{"compound": "K₂VPN₄", "space_group": "I4̄", "method": "r2SCAN", "field gradient Vzz (V) [×10²¹ V/m²]": -0.05, "field gradient's asymmetry (V)": 0.00, "quadrupole coupling size (V) [MHz]": 0.063, "highest NQR line (V) [MHz]": 0.014, "field gradient Vzz (P) [×10²¹ V/m²]": 0.073, "field gradient's asymmetry (P)": 0.00}
{"compound": "AgAu2Zn5", "space_group": "I4/mmm", "method": "r2SCAN", "field gradient Vzz (Ag) [×10²¹ V/m²]": -3.38, "field gradient's asymmetry (Ag)": 0.00}
{"compound": "KZnSeF", "space_group": "P6₃mc", "method": "r2SCAN", "field gradient Vzz (K) [×10²¹ V/m²]": 0.85, "field gradient's asymmetry (K)": 0.00, "quadrupole coupling size (K) [MHz]": 1.24, "highest NQR line (K) [MHz]": 0.619, "field gradient Vzz (Zn) [×10²¹ V/m²]": 0.39, "field gradient's asymmetry (Zn)": 0.00}
{"compound": "La₂PdO₅", "space_group": "I4/m", "method": "r2SCAN", "field gradient Vzz (La) [×10²¹ V/m²]": -5.52, "field gradient's asymmetry (La)": 0.78, "quadrupole coupling size (La) [MHz]": 27.5, "highest NQR line (La) [MHz]": 5.51}
{"compound": "Ni₂Mn₃Fe(PO₄)₆", "space_group": "P1", "method": "r2SCAN+U", "field gradient Vzz (Fe) [×10²¹ V/m²]": 1.91, "field gradient's asymmetry (Fe)": 0.72}
{"compound": "hexagonal Rb₂GeF₆", "space_group": "P6₃mc", "method": "r2SCAN", "field gradient Vzz (Ge) [×10²¹ V/m²]": 0.42, "field gradient's asymmetry (Ge)": 0.00, "quadrupole coupling size (Ge) [MHz]": 1.97, "highest NQR line (Ge) [MHz]": 0.329}
{"compound": "Ti₆CoN", "space_group": "P1̄", "method": "r2SCAN", "field gradient Vzz (Co) [×10²¹ V/m²]": 5.28, "field gradient's asymmetry (Co)": 0.29, "quadrupole coupling size (Co) [MHz]": 53.6, "highest NQR line (Co) [MHz]": 11.4, "field gradient Vzz (N) [×10²¹ V/m²]": -1.13, "field gradient's asymmetry (N)": 0.87}
{"compound": "SrFePoO₆", "space_group": "C2", "method": "r2SCAN+U", "field gradient Vzz (Po) [×10²¹ V/m²]": 18.0, "field gradient's asymmetry (Po)": 0.58}
{"compound": "CaRhGe", "space_group": "P2₁/c", "method": "r2SCAN", "field gradient Vzz (Ca) [×10²¹ V/m²]": -1.16, "field gradient's asymmetry (Ca)": 0.63, "quadrupole coupling size (Ca) [MHz]": 1.14, "highest NQR line (Ca) [MHz]": 0.234, "field gradient Vzz (Rh) [×10²¹ V/m²]": -4.69, "field gradient's asymmetry (Rh)": 0.67}
{"compound": "NiSnS", "space_group": "Pca2₁", "method": "r2SCAN", "field gradient Vzz (S) [×10²¹ V/m²]": 1.03, "field gradient's asymmetry (S)": 0.74, "quadrupole coupling size (S) [MHz]": 1.73, "highest NQR line (S) [MHz]": 0.941}
{"compound": "C₁₂H₁₆N₂O₂S", "space_group": "P1̄", "method": "r2SCAN+rVV10", "field gradient Vzz (S) [×10²¹ V/m²]": 4.05, "field gradient's asymmetry (S)": 0.43, "quadrupole coupling size (S) [MHz]": 6.80, "highest NQR line (S) [MHz]": 3.51}
{"compound": "Ca₆Mg₂P", "space_group": "Fm3̄m", "method": "r2SCAN", "field gradient Vzz (Ca) [×10²¹ V/m²]": -3.55, "field gradient's asymmetry (Ca)": 0.00, "quadrupole coupling size (Ca) [MHz]": 3.50, "highest NQR line (Ca) [MHz]": 0.751, "field gradient Vzz (Mg) [×10²¹ V/m²]": 0.00, "field gradient Vzz (P) [×10²¹ V/m²]": 0.00}
{"compound": "jacutingaite (HgPt₂Se₃)", "method": "r2SCAN", "field gradient Vzz (Se) [×10²¹ V/m²]": -9.32, "field gradient's asymmetry (Se)": 0.52}
{"compound": "Na₂Zn(PO₄)(OH)", "space_group": "P2₁/c", "method": "r2SCAN", "field gradient Vzz (Zn) [×10²¹ V/m²]": 2.56, "field gradient's asymmetry (Zn)": 0.89, "quadrupole coupling size (Zn) [MHz]": 7.54, "highest NQR line (Zn) [MHz]": 2.03, "field gradient Vzz (H) [×10²¹ V/m²]": 3.43, "field gradient's asymmetry (H)": 0.07}
{"compound": "NbCo2Ir", "space_group": "Cmcm", "method": "r2SCAN", "field gradient Vzz (Nb) [×10²¹ V/m²]": 2.25, "field gradient's asymmetry (Nb)": 1, "quadrupole coupling size (Nb) [MHz]": 17.4, "highest NQR line (Nb) [MHz]": 2.65, "field gradient Vzz (Co) [×10²¹ V/m²]": 2.41, "field gradient's asymmetry (Co)": 0.49}
{"compound": "Fr₃AmSb₂O₆", "space_group": "P3̄m1", "method": "r2SCAN", "field gradient Vzz (Sb) [×10²¹ V/m²]": -27.9, "field gradient's asymmetry (Sb)": 0.00, "quadrupole coupling size (Sb) [MHz]": 366, "highest NQR line (Sb) [MHz]": 110, "field gradient Vzz (O) [×10²¹ V/m²]": 8.51, "field gradient's asymmetry (O)": 0.07}
{"compound": "C₁₀H₂₁ClCuN₃Si", "space_group": "P1̄", "method": "r2SCAN+rVV10", "field gradient Vzz (Cl) [×10²¹ V/m²]": 10.7, "field gradient's asymmetry (Cl)": 0.07, "quadrupole coupling size (Cl) [MHz]": 21.2, "highest NQR line (Cl) [MHz]": 10.6}
{"compound": "Zr₄AlC₂Se", "space_group": "P6̄m2", "method": "r2SCAN", "field gradient Vzz (Al) [×10²¹ V/m²]": -5.47, "field gradient's asymmetry (Al)": 0.00, "quadrupole coupling size (Al) [MHz]": 19.4, "highest NQR line (Al) [MHz]": 5.81, "field gradient Vzz (C) [×10²¹ V/m²]": 0.26, "field gradient's asymmetry (C)": 0.00}
{"compound": "ScAu₄In", "space_group": "C2/m", "method": "r2SCAN", "field gradient Vzz (Sc) [×10²¹ V/m²]": 2.22, "field gradient's asymmetry (Sc)": 0.26, "quadrupole coupling size (Sc) [MHz]": 11.8, "highest NQR line (Sc) [MHz]": 2.51, "field gradient Vzz (In) [×10²¹ V/m²]": 6.92, "field gradient's asymmetry (In)": 0.89}
{"compound": "SrCo₃(PO₄)₃", "space_group": "Imma", "method": "r2SCAN+U", "field gradient Vzz (Sr) [×10²¹ V/m²]": 5.27, "field gradient's asymmetry (Sr)": 0.80, "quadrupole coupling size (Sr) [MHz]": 38.9, "highest NQR line (Sr) [MHz]": 6.13}
{"compound": "CaPtGeSi2", "space_group": "I4mm", "method": "r2SCAN", "field gradient Vzz (Ca) [×10²¹ V/m²]": 0.75, "field gradient's asymmetry (Ca)": 0.00, "quadrupole coupling size (Ca) [MHz]": 0.736, "highest NQR line (Ca) [MHz]": 0.158, "field gradient Vzz (Ge) [×10²¹ V/m²]": -8.18, "field gradient's asymmetry (Ge)": 0.00}
{"compound": "Zr₆CuSn₂", "space_group": "P6̄2m", "method": "r2SCAN", "field gradient Vzz (Cu) [×10²¹ V/m²]": 4.02, "field gradient's asymmetry (Cu)": 0.00, "quadrupole coupling size (Cu) [MHz]": 21.4, "highest NQR line (Cu) [MHz]": 10.7, "field gradient Vzz (Sn) [×10²¹ V/m²]": 10.4, "field gradient's asymmetry (Sn)": 0.00}
{"compound": "Nb5VRh2", "space_group": "P-4m2", "method": "r2SCAN", "field gradient Vzz (V) [×10²¹ V/m²]": 1.32, "field gradient's asymmetry (V)": 0.00, "quadrupole coupling size (V) [MHz]": 1.66, "highest NQR line (V) [MHz]": 0.357, "field gradient Vzz (Rh) [×10²¹ V/m²]": -1.24, "field gradient's asymmetry (Rh)": 0.39}
{"compound": "K₂In₂B₂P₄O₁₆(OH)₂", "space_group": "P1̄", "method": "r2SCAN", "field gradient Vzz (B) [×10²¹ V/m²]": 0.28, "field gradient's asymmetry (B)": 0.44, "quadrupole coupling size (B) [MHz]": 0.278, "highest NQR line (B) [MHz]": 0.143}
{"compound": "Y₄Si₂C", "space_group": "C2/m", "method": "r2SCAN", "field gradient Vzz (Si) [×10²¹ V/m²]": 1.78, "field gradient's asymmetry (Si)": 0.43, "field gradient Vzz (C) [×10²¹ V/m²]": 0.78, "field gradient's asymmetry (C)": 0.92}
{"compound": "Al₅C₃N", "space_group": "P6₃mc", "method": "r2SCAN", "field gradient Vzz (N) [×10²¹ V/m²]": -1.05, "field gradient's asymmetry (N)": 0.00, "quadrupole coupling size (N) [MHz]": 0.518, "highest NQR line (N) [MHz]": 0.389}
{"compound": "BaPb₂S₃", "space_group": "Immm", "method": "r2SCAN+rVV10", "field gradient Vzz (Ba) [×10²¹ V/m²]": -5.87, "field gradient's asymmetry (Ba)": 0.71, "quadrupole coupling size (Ba) [MHz]": 33.5, "highest NQR line (Ba) [MHz]": 18.1, "field gradient Vzz (Pb) [×10²¹ V/m²]": 4.93, "field gradient's asymmetry (Pb)": 0.09}
{"compound": "YNi₂Sn", "space_group": "Pmma", "method": "r2SCAN", "field gradient Vzz (Y) [×10²¹ V/m²]": 3.24, "field gradient's asymmetry (Y)": 0.31, "field gradient Vzz (Sn) [×10²¹ V/m²]": 11.1, "field gradient's asymmetry (Sn)": 0.78}
{"compound": "RbBiCuCl₆", "space_group": "C2", "method": "r2SCAN+U+rVV10", "field gradient Vzz (Rb) [×10²¹ V/m²]": -1.68, "field gradient's asymmetry (Rb)": 0.17, "quadrupole coupling size (Rb) [MHz]": 5.42, "highest NQR line (Rb) [MHz]": 2.72, "field gradient Vzz (Bi) [×10²¹ V/m²]": 15.6, "field gradient's asymmetry (Bi)": 0.63}
{"compound": "FrBaPS4", "space_group": "Pnma", "method": "r2SCAN+rVV10", "field gradient Vzz (Fr) [×10²¹ V/m²]": -13.2, "field gradient's asymmetry (Fr)": 0.69, "field gradient Vzz (Ba) [×10²¹ V/m²]": -5.94, "field gradient's asymmetry (Ba)": 0.34, "quadrupole coupling size (Ba) [MHz]": 33.9, "highest NQR line (Ba) [MHz]": 17.3}
{"compound": "CaLa₂Pt₄Ge₃", "space_group": "P4̄m2", "method": "r2SCAN", "field gradient Vzz (Ca) [×10²¹ V/m²]": 3.34, "field gradient's asymmetry (Ca)": 0.00, "quadrupole coupling size (Ca) [MHz]": 3.29, "highest NQR line (Ca) [MHz]": 0.706, "field gradient Vzz (La) [×10²¹ V/m²]": 6.96, "field gradient's asymmetry (La)": 0.62}
{"compound": "Ca₂MgPt₃Ge₄", "space_group": "P4̄m2", "method": "r2SCAN", "field gradient Vzz (Ca) [×10²¹ V/m²]": 1.30, "field gradient's asymmetry (Ca)": 0.13, "quadrupole coupling size (Ca) [MHz]": 1.28, "highest NQR line (Ca) [MHz]": 0.273, "field gradient Vzz (Mg) [×10²¹ V/m²]": -0.11, "field gradient's asymmetry (Mg)": 0.00}